compound	symmetry	functional	result
NbPd3Al2	P4/mmm	r2SCAN meta-GGA	niobium 4d occupation number per atom 4.2; niobium 4d band centre (filled states only, Fermi level at zero) -2.10 eV; palladium 4d occupation number per atom 9.3; palladium 4d band centre (filled states only, Fermi level at zero) -4.11 eV; aluminum 3p occupation number per atom 2.2; aluminum 3p band centre (filled states only, Fermi level at zero) -4.39 eV
La2TiPdAs2O2	P-4m2, no. 115	r2SCAN meta-GGA	palladium 4d occupation number per atom 9.3; mean energy of the filled palladium 4d states measured from the valence band edge -3.35 eV; arsenic 4s occupation number per atom 1.6; mean energy of the filled arsenic 4s states measured from the valence band edge -11.24 eV; arsenic 4p occupation number per atom 3.9; mean energy of the filled arsenic 4p states measured from the valence band edge -3.13 eV